Rb5Hg19 (I4/m): theory against experiment

Lattice constant a. Calculations give 11.83 Å with DFT-r2SCAN. Measurements give 11.561 Å (defect BaAl4 type, tetragonal).

Lattice constant c. Calculations give 10.88 Å with DFT-r2SCAN. In the lab it is 10.51 Å (defect BaAl4 type, tetragonal).